## TcSb (No. 198)
HSE06 results
calculated direct band gap: 1.19 eV
calculated SOC-corrected band gap: 1.08 eV

## (130) Ca2VSbO6 surface (No. 36)
r2SCAN results
γ_surf: 0.5 J m⁻²